Simulation summary

| Crystal | System | Functional | Remark | Mean cation Bader charge in cation layer 1 (counted from the surface, mean of both faces) [e] | Mean cation Bader charge in cation layer 2 (counted from the surface, mean of both faces) [e] | Mean cation Bader charge in cation layer 3 (counted from the surface, mean of both faces) [e] |
|---|---|---|---|---|---|---|
| a free-standing (111) film of 5 cation layers cut from monoclinic (P21/c) ZrO2 | with 1 × (O added as a peroxide) on each face per 49 Å² cell | r2SCAN+rVV10 | not checked against measurements | 2.64 | 2.68 | 2.67 |